DFT results

RhAl (Pm-3m), free-standing 5.05 nm thick (110) film, 24 atomic layers, 300 K, current along [001] by DFT (r2SCAN) (remark: not checked against measurements) → Sharvin conductance per unit width 30.6 G₀/nm, area-normalized ballistic conductance 0.470 ×10¹⁵ S/m², area-normalized ballistic conductance relative to bulk 1.00, σ/σ_bulk in the constant relaxation time approximation with τ = τ_bulk 0.874
zirconium disilicide (No. 63), free-standing (001) slab, 0.73 nm thick,, 4-layer slab at 300 K, current in the [100] direction by PBEsol + non-self-consistent spin-orbit coupling on rescaled r2SCAN geometries (remark: not checked against measurements) → Sharvin conductance per unit width 3.79 G₀/nm, area-normalized ballistic conductance 0.404 ×10¹⁵ S/m², area-normalized ballistic conductance relative to bulk 1.19, σ/σ_bulk in the constant relaxation time approximation with τ = τ_bulk 0.879
Al1 Sc1 (No. 221), free-standing (100) slab, 1.86 nm thick,, 11 atomic planes, both outermost planes Al, [011] transport at 300 K by PBEsol on rescaled r2SCAN geometries (remark: not checked against measurements) → G_ball/W (ΔEF = -0.2 eV) 11.2 G₀/nm, G_ball/W (ΔEF = -0.1 eV) 10.7 G₀/nm, G_ball/W (ΔEF = +0.1 eV) 8.48 G₀/nm, G_ball/W (ΔEF = +0.2 eV) 8.82 G₀/nm
nickel (No. 225), free-standing (100) slab, 0.69 nm thick,, 4-layer slab at 300 K, current in the [001] direction by r2SCAN on rescaled PBEsol geometries (remark: not checked against measurements) → Sharvin conductance per unit width 13.8 G₀/nm, area-normalized ballistic conductance 1.54 ×10¹⁵ S/m², area-normalized ballistic conductance relative to bulk 0.915, σ/σ_bulk in the constant relaxation time approximation with τ = τ_bulk 0.918, relative contribution of the majority spin channel to the total ballistic conductance 34 %